Simulation summary

1. Pt3Al7 [Im-3m], (321) surface: r2SCAN (remark: perhaps lowered by a distortion) surface energy 1.47 J/m2
2. NiNb2O6 (nickel niobium oxide) [P42/mnm, tetragonal], (110)-oriented surface: r2SCAN+U surface energy 1.04 J/m2
3. Be5Se3F10 [R-3, rhombohedral], (01-12)-oriented surface: r2SCAN surface energy 0.46 J/m2
4. Rh3Cu2Al4 [I4/mmm], (110) surface: r2SCAN surface energy 1.76 J/m2
5. W5Si3-type V5Si3, (112)-oriented surface: r2SCAN surface energy 2.59 J/m2
6. BSe [R-3m, rhombohedral], (0001)-oriented surface: r2SCAN+rVV10 surface energy 0.15 J/m2
7. LiCa6LaTi8O24 [Pm, monoclinic], (10-1)-oriented surface: r2SCAN surface energy 1.15 J/m2
8. TlBa2Ga3Te2Se6 [P2/m, monoclinic], (011)-oriented surface: r2SCAN (remark: perhaps lowered by a distortion) surface energy 0.26 J/m2